CaCu5-type YCu5 in P6/mmm ((10-10) top surface, current in that plane and perpendicular to [0001], single crystal with fully diffuse surfaces) was studied in r2SCAN + a Boltzmann size-effect model (remark: not checked against measurements; its bulk resistivity comes from a calculation that missed its lab check), where its 295 K resistivity of a square nanowire, 5 nm × 5 nm cross-section equals 30.8 uOhm cm, its 295 K resistivity of a square nanowire, 10 nm × 10 nm cross-section equals 22.2 uOhm cm and its 295 K resistivity of a square nanowire, 20 nm × 20 nm cross-section equals 17.2 uOhm cm.
Within r2SCAN + a Boltzmann size-effect model, ZrSi2-type LuGe₂ ((101) single crystal, transport along [101̄], fully diffuse surface scattering (p = 0)) (remark: not checked against measurements; its bulk resistivity comes from a calculation that missed its lab check) is found to have a 295 K resistivity of a square nanowire, 5 nm × 5 nm cross-section of 33.9 uOhm cm, a 295 K resistivity of a square nanowire, 10 nm × 10 nm cross-section of 26.6 uOhm cm and a 295 K resistivity of a square nanowire, 20 nm × 20 nm cross-section of 22.9 uOhm cm.